First-principles data

Compound; Space group; Functional; Result
C4S6; P21/c; r2SCAN+rVV10; "electron effective mass along c 1.3 m₀; effective mass of electrons along the crystallographic b axis 2.5 m₀; effective mass of electrons normal to the (100) plane 4.2 m₀"
Fr4OsO4; I4/m; r2SCAN+rVV10; "me* in the ab plane 7.0 m₀; electron effective mass along c 46 m₀"
barium bismuth titanate (BaBi4Ti4O15); I4/mmm; DFT (r2SCAN); me* in the ab plane 0.67 m₀
BaY2NiO5; Immm; r2SCAN+U; "electron effective mass along c 0.57 m₀; conduction-band effective mass along a 0.94 m₀; effective mass of electrons along the crystallographic b axis 0.99 m₀"
Ba2HfTiO6; P4mm; DFT (r2SCAN); "me* in the ab plane 0.53 m₀; electron effective mass along c 5.7 m₀"
Mg2ZnBN3; P63/mmc; DFT (r2SCAN); "me* in the ab plane 0.22 m₀; electron effective mass along c 0.47 m₀"
C12H10Br2CdN4S2; C2/c; r2SCAN+rVV10; "electron m* at 6° relative to the c axis 12 m₀; effective mass of conduction electrons along a direction inclined 6° to the reciprocal lattice vector a* 47 m₀"
Sr3ZnRu2O9; P-3m1; DFT (r2SCAN); "me* in the ab plane 2.4 m₀; electron effective mass along c 8.7 m₀"
Rb2K2OAt2; I4/mmm; r2SCAN+rVV10; "me* in the ab plane 0.30 m₀; electron effective mass along c 0.31 m₀"
C16H12N8Zn; C2/c; r2SCAN+rVV10; "electron effective mass at 7° from the normal to the ab plane 17 m₀; effective mass of electrons along the crystallographic b axis 20 m₀; electron effective mass at 7° from the a axis 45 m₀"
B2S2O9; C2; r2SCAN+rVV10; "effective mass of electrons normal to the (100) plane 0.59 m₀; effective mass of electrons along the crystallographic b axis 0.68 m₀; electron effective mass along c 0.71 m₀"
KLa2NbO6; C2/m; DFT (r2SCAN); "effective mass of electrons along the crystallographic b axis 1.4 m₀; effective mass of conduction electrons along a direction inclined 6° to the reciprocal lattice vector a* 4.0 m₀; electron m* at 6° relative to the c axis 10 m₀"
AcPa2NpO8; I-4m2; DFT (r2SCAN); "me* in the ab plane 2.4 m₀; electron effective mass along c 4.0 m₀"
Ag2CuCl2F; Cmc21; r2SCAN+rVV10; "effective mass of electrons along the crystallographic b axis 0.77 m₀; conduction-band effective mass along a 0.85 m₀; electron effective mass along c 0.95 m₀"
TlIO2Cl2; Cmcm; r2SCAN+rVV10; "conduction-band effective mass along a 0.20 m₀; electron effective mass along c 0.34 m₀; effective mass of electrons along the crystallographic b axis 26 m₀"
KCaPSe4; P21/m; r2SCAN+rVV10; "effective mass of electrons along the crystallographic b axis 0.46 m₀; electron effective mass along c 0.86 m₀; effective mass of electrons normal to the (100) plane 1.1 m₀"
Cs3Ca2PuO6; C2/m; DFT (r2SCAN); "conduction-band effective mass along a 6.5 m₀; effective mass of electrons along the crystallographic b axis 6.7 m₀"
Ba2MgO3; C2/c; DFT (r2SCAN); "effective mass of electrons normal to the (100) plane 0.94 m₀; effective mass of electrons along the crystallographic b axis 1.1 m₀; electron effective mass along c 6.3 m₀"
TlScGeI6; P312; r2SCAN+rVV10; "me* in the ab plane 6.7 m₀; electron effective mass along c 3.2 m₀"
Ba2SrV2O8; R3m; DFT (r2SCAN); "me* in the ab plane 3.1 m₀; electron effective mass along c 2.6 m₀"
Bi2Ge2Se5; P-3m1; r2SCAN+rVV10; "me* in the ab plane 0.15 m₀; electron effective mass along c 0.95 m₀"
Cs2PtCl3F; Amm2; r2SCAN+rVV10; "effective mass of electrons along the crystallographic b axis 0.68 m₀; electron effective mass along c 1.1 m₀; conduction-band effective mass along a 20 m₀"
Sr4TiMo3O12; P2/m; r2SCAN+U; "conduction-band effective mass along the [101] axis 0.42 m₀; effective mass of electrons along the crystallographic b axis 3.4 m₀"
Cs5GaBr6; C2/m; r2SCAN+rVV10; "electron effective mass at 18° from the a axis 1.4 m₀; effective mass of electrons along the crystallographic b axis 1.9 m₀; electron effective mass at 18° from the normal to the ab plane 3.9 m₀"
BaMgBiI; R-3m; r2SCAN+rVV10; "me* in the ab plane 0.28 m₀; electron effective mass along c 1.5 m₀"
RbCuScCl6; C2; r2SCAN+rVV10; "effective electron mass at 3° to the [101] direction 7.3 m₀; effective mass of electrons along the crystallographic b axis 8.9 m₀; conduction-band effective mass along the [10−1] axis 23 m₀"
chalcopyrite BeSnN2; -; DFT (r2SCAN); "me* in the ab plane 0.21 m₀; electron effective mass along c 0.26 m₀"
SrFe2I8; C2/m; r2SCAN+U+rVV10; "effective mass of electrons along the crystallographic b axis 2.1 m₀; electron effective mass at 12° from the a axis 33 m₀; electron effective mass at 12° from the normal to the ab plane 41 m₀"
RbK2InI4; P2/m; r2SCAN+rVV10; "effective mass of electrons along the crystallographic b axis 0.35 m₀; electron effective mass at 5° from the normal to the ab plane 0.64 m₀; electron effective mass at 5° from the a axis 1.7 m₀"
LiLa4CuO8; Cmmm; DFT (r2SCAN); "electron effective mass along c 1.9 m₀; conduction-band effective mass along a 2.1 m₀"
Mg2InPN4; Pmn21; DFT (r2SCAN); "conduction-band effective mass along a 0.23 m₀; electron effective mass along c 0.36 m₀; effective mass of electrons along the crystallographic b axis 0.37 m₀"
Be2As2O7; C2/c; DFT (r2SCAN); "electron m* at 8° relative to the c axis 0.54 m₀; effective mass of conduction electrons along a direction inclined 8° to the reciprocal lattice vector a* 0.57 m₀; effective mass of electrons along the crystallographic b axis 0.64 m₀"